Computed values

| compound | case | method | remark | result |
|---|---|---|---|---|
| hydroxylated (101) surface of α-cristobalite SiO<sub>2</sub>, 4.9 OH nm⁻², all single silanols | reaction Ge-O-H* + HfCl4 → Ge-O-HfCl3* + HCl (next cycle's ligand exchange; following O-H* + GeCl4 → O-GeCl3* + HCl and then O-GeCl3* + H2O → O-GeCl2(OH)* + HCl and then O-GeCl2(OH)* + H2O → O-GeCl(OH)2* + HCl and then O-GeCl(OH)2* + H2O → O-Ge(OH)3* + HCl; the grafted Ge is bonded to one O of the surface), A = 1.63 nm² per surface cell | RPBE//r2SCAN+rVV10 | not checked against measurements | binding energy before reaction (negative if bound) -0.16 eV; reaction energy from separated reactants to separated products 0.27 eV; reaction energy from separated reactants to separated products, best site found 0.42 eV; energy of the adsorbed products relative to the separated reactants, before desorption 0.43 eV; desorption energy of the gaseous product -0.17 eV |
| 2×1-reconstructed Si(001), otherwise H-terminated | reaction Si2H6(g) → SiH3* + SiH3* (dissociative adsorption) at the two atoms of one dimer (bare Si and bare Si), A = 2.36 nm² per surface cell | rev-vdW-DF2//r2SCAN+rVV10 | not checked against measurements | binding energy before reaction (negative if bound) -0.43 eV; reaction energy relative to the separated reactants -2.51 eV |
| clean Si0.5Ge0.5(001)-2×1, strained to the lattice of Si (−2.0%) | reaction SiH4(g) → SiH3* + H* (dissociative adsorption) at the two atoms of one dimer (bare Ge and bare Ge), 2.36 nm² cell | RPBE//r2SCAN+rVV10 | not checked against measurements; one random arrangement of the alloy | binding energy before reaction (negative if bound) 0.09 eV; reaction energy relative to the separated reactants -0.80 eV |